DFT results

Task: estimate the DFT-r2SCAN result for SrMg₆Ga₂ (P4/mmm).
Answer: volume-specific absorption cross-section σ_abs/V of a small sphere in H₂O (400–700 nm) 12 μm²/μm³ and volume-specific absorption cross-section σ_abs/V of a small sphere in H₂O (700–1350 nm) 3.5 μm²/μm³

Q: What does DFT-r2SCAN give for SrCa₁₄Mg (P4/mmm)?
A: The volume-specific absorption cross-section σ_abs/V of a small sphere in H₂O (400–700 nm) is 82 μm²/μm³ and the volume-specific absorption cross-section σ_abs/V of a small sphere in H₂O (700–1350 nm) is 5.2 μm²/μm³.